First-principles data

PBEsol gives a (11-20)-oriented surface of trigonal GaIn2SeTe2 (space group P3m1) (6.3-Å-thick slab) a γ_surf of 0.38 J m-2.